Computed values

| formula | space group | case | functional | remark | result |
|---|---|---|---|---|---|
| Co<sub>2</sub>ZrWO<sub>8</sub> | Amm2, #38 | - | PBE | not the ground state | density 5.120 g/cc; nearest-neighbor distance averaged over all atoms 1.834 Å; a-axis length 6.642 Å; lattice constant b 5.952 Å; c-axis length 8.548 Å; mean bond length between the Co site and its 6 nearest neighbours 2.092 Å |
| monoclinic hafnia | P2<sub>1</sub>/c, #14 | -1.5% biaxial strain in the (001) plane | PBEsol | doubtful | hole effective mass (harmonic mean over directions) 3.041 m0 |